DFT results

## CuZn(OH)<sub>3</sub>Cl(010) [P2<sub>1</sub>/m], top layer half a plane of H, then half a plane of O, half a plane of Cu, half a plane of O, half a plane of H and ZnOHCl
r2SCAN+rVV10 results
surface energy: 0.62 J/m2

## inverse spinel magnesium orthostannate [Imma], aluminum-on-magnesium substitution (Al<sub>Mg</sub>), Wyck. 4c, x/a = 0.25, y/b = 0.25, z/c = 0.25
HSE results
transition level above valence band (+1/0): 4.41 eV
transition level below conduction band (+1/0): 0.07 eV

## Ca<sub>2</sub>(Se<sub>2</sub>O<sub>5</sub>)(SeO<sub>3</sub>) [P-1], interstitial hydrogen (H<sub>i</sub>)
r2SCAN with HSE06 band edges results
transition level above valence band (+1/-1): 3.11 eV
transition level below conduction band (+1/-1): 1.81 eV

## rock-salt SrS [Fm-3m], N on S's site
r2SCAN+rVV10 with HSE06 band edges results
zero phonon line (hole capture at charge -1): 1.84 eV
relaxation energy (hole capture at charge -1): 0.72 eV
mean phonon energy (hole capture at charge -1): 22 meV
lower bound on the Huang Rhys factor (hole capture at charge -1): 32.4
classical barrier to nonradiative capture (hole capture at charge -1): 0.44 eV
emission peak if radiative (hole capture at charge -1): 1.12 eV

## CaAg<sub>2</sub>O<sub>4</sub> [I4<sub>1</sub>/a], oxygen vacancy (V<sub>O</sub>)
HSE results
transition level above valence band (+2/+1): 0.46 eV
transition level below conduction band (+2/+1): 2.02 eV
transition level above valence band (+1/0): 1.24 eV
transition level below conduction band (+1/0): 1.24 eV
transition level above valence band (0/-1): 2.03 eV
transition level below conduction band (0/-1): 0.45 eV

## KCa<sub>4</sub>(BO<sub>3</sub>)<sub>3</sub> [Ama2], beryllium-on-boron substitution (Be<sub>B</sub>), 4b site (0.25, 0.33, 0.82), under growth conditions most favorable to the defect
r2SCAN with HSE06 band edges results
formation energy with Fermi level at valence band top (charge +1): 0.91 eV
formation energy with Fermi level at valence band top (charge 0): 1.82 eV
formation energy with Fermi level at valence band top (charge -1): 2.77 eV

## gallium nitride, interstitial fluorine adjacent to a scandium-on-gallium substitution (F<sub>i</sub>–Sc<sub>Ga</sub>)
HSE results
remark: Sc_Ga–F_i can rearrange into a lower defect; shallow levels aren't counted
lowest stable charge: -1 e

## BaTi2O5 [Pnma], interstitial H, in the growth that favours it most
r2SCAN with HSE06 band edges results
formation energy with Fermi level in mid gap: 0.11 eV